Simulation summary

1. NaN3 in C2/m: rSCAN (remark: doubtful: it includes the strain energy of another functional's geometry) energy relative to the R-3m structure -1.84 meV/atom
2. calcium disilicide in I4_1/amd: WC (remark: doubtful: it includes the strain energy of another functional's geometry) energy relative to the R-3m structure -1.58 meV/atom